Y<sub>3</sub>SiN<sub>2</sub> (space group Pmma), non-spin-polarized | r2SCAN | enthalpy of formation -1.47 eV/atom
CaSn<sub>2</sub>P<sub>2</sub> (space group P6<sub>3</sub>/mmc) | r2SCAN+rVV10 | enthalpy of formation -0.55 eV/atom
LaHg<sub>2</sub> (space group P6/mmm) | r2SCAN | enthalpy of formation -0.59 eV/atom
potassium fluoroboratoberyllate (KBe<sub>2</sub>(BO<sub>3</sub>)F<sub>2</sub>) (space group R-3c) | r2SCAN | enthalpy of formation -3.04 eV/atom
Ru<sub>2</sub>Si (space group Pnma) | LDA | enthalpy of formation -0.42 eV/atom
Mg<sub>2</sub>CdTe<sub>3</sub> (space group Cmc2<sub>1</sub>) | r2SCAN | enthalpy of formation -0.89 eV/atom
defect chalcopyrite zinc gallium telluride (space group I-4) | HSEsol | enthalpy of formation -0.47 eV/atom
tribarium silicate (Ba<sub>3</sub>SiO<sub>5</sub>) (space group I4/mcm) | r2SCAN0 | enthalpy of formation -3.19 eV/atom
pentavanadium octasulfide (V<sub>5</sub>S<sub>8</sub>) (space group C2/m) | r2SCAN | enthalpy of formation -1.20 eV/atom
BaCuScS<sub>3</sub> (space group Cmcm) | r2SCAN | enthalpy of formation -1.90 eV/atom
La<sub>2</sub>Rh<sub>2</sub>Zn (space group C2/c) | r2SCAN+rVV10 | enthalpy of formation -0.71 eV/atom
LiSr<sub>3</sub>Tl (space group Cmcm) | r2SCAN+rVV10 | enthalpy of formation -0.24 eV/atom